Simulation summary

4H-SiC, Si_C-Ti_Si, 4H polytype, charge +1, spin 1/2, on the quasi-cubic site of C and the quasi-cubic site of Si, about C3v symmetry, nucleus: C with 4 Si at 1.88 to 1.89 Å, 3.31 Å from the atom with the most spin, mean of 3 alike | HSE06 | principal ¹³C hyperfine value (smallest in size): 4.93 MHz | principal ¹³C hyperfine value (middle in size): 5.16 MHz | principal ¹³C hyperfine value (largest in size): 13.5 MHz | core-polarization part of the isotropic ¹³C hyperfine coupling: -2.92 MHz